3C-SiC, Si-site Ga (Ga_Si), 1 in 16
functional: PBE
substitutional energy: 2.6 eV

orthorhombic In₃PAs₂ in #25, P-site Ge (Ge_P), 1 in 4
functional: SevenNet-0+D3(BJ) (machine-learned potential)
substitutional energy: 0.7 eV